{"formula": "Hf2PtS8Sn", "sg": "P3m1", "xc": "r2SCAN", "remark": "doubtful: it includes the strain energy of another functional's geometry", "E_f [eV atom⁻¹]": -1.15}
{"formula": "O8TaVY2", "sg": "I-4m2", "xc": "WC", "remark": "doubtful: it includes the strain energy of another functional's geometry", "E_mix (ref. YVO4 and YTaO4, both I41/amd) [meV atom⁻¹]": 2.122}
{"formula": "Mg3Zn2STe4", "sg": "Cm", "case": "on the lattice of Cd3Zn2STe4", "xc": "PBEsol", "remark": "without LO-TO splitting", "highest optical phonon frequency at Γ [cm-1]": 310}
{"formula": "Mo2Ru3Ni", "sg": "P3m1", "xc": "HSE06", "wavenumber of the lowest-lying optical phonon at the Brillouin zone centre (negative if imaginary) [cm-1]": 62.16}